Computed values

alpha-cristobalite SiO₂ (101) surface carrying 4.9 × 10¹⁴ single silanols/cm², band of the symmetric C-H stretch of CH3 bonded to Si (3 modes per cell) at the reacting site before the step O-SiMe3* + [AlMe2(OiPr)]2 → O-Al2Me3(OiPr)2* + SiMe4 (earlier: SiMe3(NMe2) binds at O-H and loses NMe2 as HNMe2), A_cell = 1.6 nm² / rev-vdW-DF2 (remark: not checked against measurements) / infrared intensity (per cell, field normal to the surface) 2.5 km/mol